Calculated properties

[PBEsol on r²SCAN+rVV10 geometries] perovskite SrZrO3 with 1 Sc for Zr and 1 Nb for Zr in 8 formula units, lowest arrangement found, stress-free, space group P-1, pseudocubic axes a ≤ b ≤ c (remark: not checked against measurements): average Born effective charge of Nb along the a axis = 6.86 e, site-averaged b-axis Born effective charge of niobium = 7.18 e, Born effective charge along c averaged over all Nb ions = 7.33 e, average Born effective charge of Sc along the a axis = 4.71 e, site-averaged b-axis Born effective charge of scandium = 4.59 e, Born effective charge along c averaged over all Sc ions = 4.66 e